Q: What does GGA-PBEsol give for a 2D form of NiClI (remark: without LO-TO splitting)?
A: The top optical phonon is 235 cm-1.

Q: What does r²SCAN give for CaMgNF (space group I4̄m2)?
A: The hole mass (harmonic mean over directions) is 0.908 m_e.

Task: estimate the MACE-MPA-0 (machine-learned potential) result for Ag3Cu3Sn2 (space group Pmm2) (-1.5% biaxial strain in the (001) plane, other dimensions held).
Answer: energy relative to the unstrained cell 4.557 meV/atom and mean in-plane stress, positive in tension -2.996 GPa

Task: estimate the r²SCAN result for fluorite-type AuAl₂.
Answer: elastic constant C44 57.78 GPa, Poisson's ratio (Hill average) 0.331, longitudinal speed of sound in a polycrystal 4.839 km/s, transverse speed of sound in a polycrystal 2.432 km/s and elastic Debye temperature 309.6 K
Measurements on it find a Debye temperature of 192 K (from 197Au recoil-free fraction, Mössbauer recoil-free fraction).

Q: What does GGA-PBEsol give for CoCuAl₂ (space group P4/mmm)?
A: The density of states within about 0.2 eV of the Fermi level is 0.479 states/eV per atom, the mean Fermi velocity is 4.639 10⁵ m/s, the spin polarisation near the Fermi level is 1.69 % and the largest spin moment on one atom is 0.301 μB.

Q: What does PBE+D3(BJ) give for ZrPtS₄ (space group P2/m) ((100) plane strained biaxially by -4.5%)?
A: The longest distance from Pt to its first shell of neighbours is 2.442 Å and the strain normal to the (100) plane is 3.591 %.

Task: estimate the PET-OMat-S (machine-learned potential) result for TlGaAs₂ (space group P4/mmm) (remark: without LO-TO splitting).
Answer: top optical phonon 132 cm-1

Q: What does DFT-LDA give for WZ AlAs (+1.5% [11̄00] uniaxial strain)?
A: The static permittivity is 11.5.
Experimentally, unstrained AlAs (zincblende, F-43m) has a static permittivity of 10.1 (300 K).

Task: estimate the GGA-PBEsol result for tetragonal PbTiO₃ (space group P4mm).
Answer: theoretical band gap 1.65 eV

Task: estimate the PBE+U result for V₂Cu₅O₆ (space group P1).
Answer: energy of formation -1.40 eV/atom

Task: estimate the PET-OMAD-S (machine-learned potential) result for Cd2TiSnO6 (space group R3) (+2% biaxial strain in the (0001) plane, other dimensions held).
Answer: energy relative to the unstrained cell 11.83 meV/atom and mean in-plane stress, positive in tension 7.291 GPa

Task: estimate the GGA-PBEsol result for Sc₃In₂N₅ (space group R3̄m) ((0001) plane strained biaxially by +1.2%).
Answer: lattice constant a 3.273 Å, lattice constant c 38.65 Å, density 6.038 g/cm³, mean distance to the nearest neighbour 2.269 Å, shortest distance from N to its first shell of neighbours 2.249 Å and longest distance from N to its first shell of neighbours 2.328 Å